DFT results

[HSE06] HfSiO4 (I41/amd), P on Si's site, charge -2, spin 1/2, about C1 symmetry, nucleus: O with 1 P at 1.68 Å and 2 Hf at 2.09 to 2.19 Å, 1.68 Å from the atom with the most spin (remark: this charge is never the stable one): principal component of A(¹⁷O) with the smallest absolute value = -40.9 MHz, ¹⁷O A-tensor eigenvalue of intermediate magnitude = -42.1 MHz, ¹⁷O principal hyperfine coupling constant (largest in magnitude) = -94.4 MHz, A_iso^core(¹⁷O) = 13.2 MHz
[HSE06] monoclinic HfO2 (P21/c), Mg on Hf's site next to a vacancy of O, charge -1, spin 1/2, on the O site with 3 Hf at a mean 2.08 Å, about C1 symmetry, nucleus: O with 3 Hf at 2.08 to 2.21 Å and 1 Mg at 2.33 Å, 4.43 Å from the atom with the most spin: principal component of A(¹⁷O) with the smallest absolute value = -9.94 MHz, ¹⁷O A-tensor eigenvalue of intermediate magnitude = -10.2 MHz, ¹⁷O principal hyperfine coupling constant (largest in magnitude) = -22.2 MHz, A_iso^core(¹⁷O) = 2.75 MHz